DFT results

PBEsol run on Na2CaGeCl6 in R3, -2.25% biaxial strain in the (0001) plane (remark: without LO-TO splitting) finished: highest optical phonon frequency at Γ = 244 cm⁻¹
SevenNet-0 (machine-learned potential) run on CrB-type YSi (remark: without LO-TO splitting) finished: highest optical phonon frequency at Γ = 290 cm⁻¹
PBEsol run on K2CaGeO4 in I-4, tetragonal (remark: without LO-TO splitting) finished: highest optical phonon frequency at Γ = 727 cm⁻¹
PET-OMat-S (machine-learned potential) run on CrRu2Ga in Fm-3m, cubic, lattice parameters set to CrMn2Ga values (remark: without LO-TO splitting) finished: highest optical phonon frequency at Γ = 286 cm⁻¹
PET-MAD-S 1.6 (machine-learned potential) run on Cs2CaMgF6 in Fm-3m (remark: without LO-TO splitting) finished: highest optical phonon frequency at Γ = 426 cm⁻¹
PET-OMat-S (machine-learned potential) run on YCrF6 in Fm-3m, cubic, lattice parameters set to YTiF6 values (remark: without LO-TO splitting) finished: highest optical phonon frequency at Γ = 574 cm⁻¹
PBEsol run on PdSnF6 in R-3, rhombohedral, +1.5% biaxial strain parallel to (0001) (remark: without LO-TO splitting) finished: highest optical phonon frequency at Γ = 509 cm⁻¹
PBEsol run on SrSn2Se3 in P-3m1, trigonal (remark: without LO-TO splitting) finished: highest optical phonon frequency at Γ = 164 cm⁻¹
r2SCAN run on Cu2Ag2Zn in I4/mmm, tetragonal, lattice parameters set to Pd2Ag2Zn values (remark: without LO-TO splitting) finished: highest optical phonon frequency at Γ = 175 cm⁻¹
PBEsol run on AuZnIn in F-43m (remark: without LO-TO splitting) finished: highest optical phonon frequency at Γ = 145 cm⁻¹
r2SCAN run on MgLu2Zn in P4/mmm, tetragonal, lattice parameters set to MgLa2Zn values (remark: without LO-TO splitting) finished: highest optical phonon frequency at Γ = 160 cm⁻¹
PET-OMat-S (machine-learned potential) run on Ca2Au in Cmce, orthorhombic, -0.5% axial strain in the [100] direction (remark: without LO-TO splitting) finished: highest optical phonon frequency at Γ = 163 cm⁻¹
r2SCAN run on Pb2SnSSe2 in P-3m1, +2% biaxial strain in the (10-10) plane, other dimensions held (remark: without LO-TO splitting) finished: highest optical phonon frequency at Γ = 195 cm⁻¹
HSE06 run on CsRbK2Cl4 in P2/m, monoclinic (remark: without LO-TO splitting) finished: highest optical phonon frequency at Γ = 148 cm⁻¹
r2SCAN run on NbRuNiAl in I-4m2, tetragonal, P = 2 GPa (remark: without LO-TO splitting) finished: highest optical phonon frequency at Γ = 345 cm⁻¹
SevenNet-l3i5 (machine-learned potential) run on Zr3TiN in Pm-3m, cubic (remark: without LO-TO splitting) finished: highest optical phonon frequency at Γ = 414 cm⁻¹